Calculated properties

gaseous PMe2(tBu), name: (tert-butyl)dimethylphosphine by CCSD(T)//ωB97X-D3(BJ) → vertical ionization potential 8.28 eV
2H-MoS2 (space group P6_3/mmc), F_S–Nb_Mo center, 2H polytype, at the measured lattice, charge 0, atom: F with 2 Mo at 2.21 Å, 1 Nb at 2.22 Å and 1 S at 2.82 Å, part of the defect by r2SCAN ΔSCF (remark: such values missed their lab check, which had only other elements) → F 1s core-level shift with respect to F_S in the -1 charge state 2.22 eV, initial-state contribution to the F 1s core-level shift relative to substitutional F on the S site in charge state -1 1.99 eV, final-state screening term in ΔEB(F 1s) relative to F_S(q = -1) 0.23 eV